{"compound": "the third transition state in the aqueous cleavage of the Ti-O bond of Ti(OH)F2-OTi(OH)3 (a cluster model of TiO2) by HF2⁻", "system": "3 further explicit waters, etchant at 1 mol/L, a path on which the metal first binds the new group; at this point: 2 H transfers", "method": "ωB97M-V/SMD//B3LYP-D4", "Ti-O Wiberg bond order (bond to the leaving group)": 1.31, "intrinsic atomic orbital charge on the central Ti [e]": 1.56, "intrinsic atomic orbital charge on the leaving O [e]": -0.75}